Simulation summary

Task: estimate the r2SCAN+rVV10 result for a shorted capacitor of tetragonal (P4mm) PbTiO3 (001) between RuO2-ended SrRuO3(001) electrodes (17 cation planes thick, ending in PbO, cubic perovskite SrRuO3 strained to fit the film, abrupt single-domain model, with Sr in place of all the outermost cations at its top interface, polarized away from the top interface, planes counted from the interface that the polarization points away from) (remark: not checked against measurements).
Answer: DOS(E_F) of cation plane 13 5.2e-05 per eV per cation, DOS(E_F) of cation plane 14 0.0012 per eV per cation, DOS(E_F) of cation plane 15 0.0028 per eV per cation, DOS(E_F) of cation plane 16 0.020 per eV per cation and DOS(E_F) of cation plane 17 0.096 per eV per cation